First-principles data

Within harmonic transition-state theory on RPBE//rev-vdW-DF2, the reaction AlHCl* → AlH* + Cl* on Al/Sc-terminated Al3Sc(111) is found to have a log10 of the forward rate constant in s⁻¹ (200 °C) of 9.2, a log10 of the forward rate constant in s⁻¹ (300 °C) of 9.9, a log10 of the forward rate constant in s⁻¹ (400 °C) of 10.3 and a log10 of the backward rate constant in s⁻¹ (300 °C, per site at unit coverages) of 11.6.